DFT results

crystal, space group, case, functional, remark, result
trigonal NbW6CN6, P3m1, "As atom occupying a N lattice site (site 4 of 6), with 16.7% arsenic", HSE, -, density of states N(E) averaged over approximately EF ± 0.4 eV 0.312 states/eV per atom
monoclinic Sn2PtS6, C2/m, "freestanding sheet, 2-layer stack", optB86b-vdW, -, theoretical min. direct gap 1.744 eV
tetragonal ordered Mg0.2Cd0.8O(110) surface, I4/mmm, slab thickness = 6.9 Å, HISS, -, theoretical band gap 2.07 eV
Ti2C, P-3m1, "neutral C vacancy, 27-atom cell, Ti-rich", rMS-RPBEl, doubtful: it includes the strain energy of another functional's geometry, formation energy 0.54 eV
tetragonal Hf2TiInC, P4/mmm, -, mTASK, -, density of states N(E) averaged over approximately EF ± 0.4 eV 0.550 states/eV per atom
tetragonal CrRu5Al4, P4/mmm, -, SevenNet-l3i5 (machine-learned potential), -, GH 68.96 GPa; Hill Young's modulus EH 186.6 GPa; stiffness matrix element C11 305.1 GPa; stiffness matrix element C12 153.6 GPa; stiffness matrix element C13 165.3 GPa; stiffness matrix element C33 325.0 GPa
EuVO4, I41/a, "(001) surface, 11.3 Å film", PET-OMat-S (machine-learned potential), -, E_surf 0.47 J m-2
rhombohedral ZnSn2Bi(11-20) surface, R3m, slab thickness = 6.5 Å, r²SCAN, -, E_vac − EF 4.27 eV